Computed values

* orthorhombic Mn₃FeCo₂Ni₂ in C222: DFT (r2SCAN) (remark: doubtful: it relaxed to a cell whose proportions differ from the given one's by over 8%) calculated bandgap energy 0.0 eV
* trigonal Sn₃PtS₆Se₂ in P3m1, -1.2% uniaxial strain along [11-20]: HSE12 calculated bandgap energy 1.2 eV